First-principles data

Compound, Space group, System, Functional, Remark, Result
4H-SiC, "P6_3mc, #186", "W-on-C substitution, 4H polytype, off-site W_C(h) resembling W_i next to V_C, charge state +3, 1 unpaired electron, phonon–free-carrier scattering excluded, averaged over directions", HSE06 (partly with r²SCAN force constants) + T-matrix and Boltzmann transport, "the same calculation in r2SCAN missed its lab check on dopants that give free carriers; the defect's scattering is probably a little low; leaves out scattering by the defect's spin or reorientation; from a small supercell, whose images affect the defect strongly", κL at 300 K with 1 × 10¹⁷ defects/cm³ 462 W/m·K; κ_lat(300 K) at a defect concentration of 1×10¹⁸ cm⁻³ 403 W/m·K; 300 K lattice thermal conductivity at a defect density of 1E19 cm-3 242 W/m·K; lattice thermal conductivity (LTC) with 1 × 10^20 defects/cm^3 at T = 300 K 88.0 W/m·K
alpha-Al2O3, R-3c, "H on O's site, charge -2, 1 unpaired electron, H relaxed off the site, like an interstitial beside a vacancy, no free-carrier scattering, 1e20 defects/cm³, averaged over directions", PBEsol (partly with r²SCAN force constants) + T-matrix and Boltzmann transport, the same calculation in r2SCAN missed its lab check on dopants that give free carriers; leaves out scattering by the defect's spin or reorientation, lattice thermal conductivity at 300 K with defect scattering from the mass difference only 36.1 W/m·K